| Crystal | Space group | Theory | ΔE_f [eV atom⁻¹] |
|---|---|---|---|
| AlC₂CsS₆ | R-3 | DFT-PBEsol | -0.3 |